Simulation summary

* hexagonal ordered AlTe$_{0.5}$Se$_{0.5}$ (P$\bar{6}$m2): DFT (LDA) (remark: without LO-TO splitting) highest phonon wavenumber at q = 0 (without LO–TO splitting) 461 cm⁻¹
* cubic Cu$_3$Ti (Pm$\bar{3}$m): BEEF-vdW enthalpy of formation 0.12 eV per atom
* rhombohedral AgGePSe (R3m): DFT-r2SCAN computed electronic band gap 0.00 eV
* L12 Co$_3$Ta (Pm$\bar{3}$m): DFT-r2SCAN (remark: without LO-TO splitting) highest phonon wavenumber at q = 0 (without LO–TO splitting) 277 cm⁻¹
* PdAuPtSn2 (P3m1): DFT-PBEsol lowest zone-center optical phonon frequency (negative if imaginary) 46.49 cm⁻¹
* orthorhombic GaB$_4$N$_3$P$_2$ (Imm2): optB88-vdW average volume per atom 9.5 Å^3/atom
* Ga2TaAsO8 (Cmmm), -2.4% biaxial strain in the (010) plane: PET-MAD-S 1.6+D3(BJ) (machine-learned potential) average volume per atom 9.8 Å^3/atom
* tetragonal AlGaInBP$_4$ (I$\bar{4}$): DFT-PBEsol (remark: doubtful) ⟨ε$_∞$⟩ 10.87, static refractive index n(0) averaged over directions 3.297
* ZnO (P63mc), +1% biaxial strain in the (11-20) plane: Tersoff (force field) average volume per atom 11.9 Å^3/atom
* TaNbC2 (P-6m2): DFT-r2SCAN average volume per atom 13.1 Å^3/atom
* rhombohedral Sn$_2$RbCsO$_3$ (R$\bar{3}$m): DFT-PBEsol elastic tensor component C$_{13}$ 3.93 GPa, elastic tensor component C$_{33}$ 32.65 GPa, elastic tensor component C$_{44}$ 13.16 GPa, ν$_{VRH}$ 0.182, polycrystalline longitudinal sound velocity 3.217 km s⁻¹, transverse sound velocity v$_t$ of the polycrystalline aggregate 2.005 km s⁻¹
* rhombohedral SnInYSrO$_6$ (R3): DFT-PBEsol conduction-band effective mass 0.32 mₑ